Calculated properties

We ran r2SCAN+U on orthorhombic BaGd<sub>2</sub>CoO<sub>5</sub> [Immm] and found that its bulk modulus is 137 GPa.
When monoclinic C<sub>10</sub>H<sub>15</sub>N<sub>5</sub>O<sub>4</sub> [P2<sub>1</sub>] is calculated with r2SCAN+rVV10, the bulk modulus is 19 GPa.